Crystal; Space group; Case; Functional; Remark; Ionization potential (IP) [eV]
bismuth diselenide; C2/m, monoclinic; freestanding sheet, 3 ML; DFT-LDA; -; 5.0
CsHO; Pnma, orthorhombic; (100) face, 4.4 Å thick; r²SCAN+rVV10; -; 3.8
AgF4La; P4/mmm, tetragonal; (101) face, 6.6 Å thick; HISS; -; 8.3
CsF6LaRb2; C2/m, monoclinic; (010) face, 14.0 Å thick; GGA-PBEsol; -; 6.8
fergusonite LuNbO4; C2/c; (010) surface, 5.4 Å film; r²SCAN; -; 7.5
SSeTlY; P63mc, hexagonal; (11-20) face, 8.0 Å thick; HSE; -; 5.0
As2BaGe; I-42d, tetragonal; (110) face, 7.9 Å thick; DFT-LDA; doubtful: the result may owe much to the strain of another method's geometry; 4.0
gadolinium aluminate perovskite; Pnma, orthorhombic; (100) face, 10.6 Å thick; GGA-PBEsol; -; 6.2